{"formula": "orthorhombic hafnium oxide (HfO2)", "sg": "Pca21", "case": "H–Al defect pair (H_{i}–Al_{Hf}), charge -1, spin 1/2, about C1 symmetry, nucleus: O with 4 Hf at 2.10 to 2.27 Å, 2.27 Å from the atom with the most spin", "xc": "DD-PBE0 on HSE06 geometries", "remark": "this charge is never the stable one; the electron may be partly the host's own", "isotropic hyperfine interaction with the oxygen-17 nucleus [MHz]": -13.1, "anisotropic ¹⁷O hyperfine coupling constant b (A∥ = a + 2b) [MHz]": -6.82, "spin density integrated over the atom's Voronoi cell [electrons]": 0.092}